According to r2SCAN+rVV10, the reaction Ru(dmbd)(CO)3 → Ru(dmbd)(CO)2* + CO* (Ru(dmbd)(CO)3 = tricarbonyl(2,3-dimethylbutadiene)ruthenium) at a full inhibitor layer of (dimethylamino)trimethylsilane (bound by SiMe3(NMe2) → SiC5H14N* + ½ H2; 1.9 per nm²) on bare Ru(0001) surface (slab cell with a surface area of 1.57 nm²) (remark: not checked against measurements; the inhibitors move aside, over an unknown barrier) has a reaction energy to the adsorbed products, relative to the separated reactants of -2.37 eV.

At the optB88-vdW//r2SCAN+rVV10 level, the reaction [C2H5O]* + Mo(CO)6 → [C2H5O]Mo(CO)5* + CO at a full inhibitor layer of ethanol (bound by EtOH → C2H5O* + ½ H2; 5.9 per nm²) on bare Mo(110) surface (slab cell with a surface area of 1.54 nm²) (remark: not checked against measurements) shows a reaction energy to the adsorbed products, relative to the separated reactants of -0.43 eV.